First-principles data

| formula | case | theory | remark | C_Q(¹⁷O) [MHz] | quadrupole asymmetry parameter η |
|---|---|---|---|---|---|
| am-InGaZnO4 | O atom (bonded to 1 In, 1 Ga and 2 Zn; 2.80 Å from the defect) at an O vacancy holding two H (charge +2; as one H on metal and a hydroxyl; the missing O was bonded to 2 In, 1 Ga and 1 Zn; nearest metals In at 2.0 Å, Zn at 2.1 Å, Ga at 2.3 Å, In at 2.8 Å and Zn at 3.2 Å) | r2SCAN | such values missed their lab check; a learned potential made the glass; the sign means little, as η is near 1 | 2.26 | 0.98 |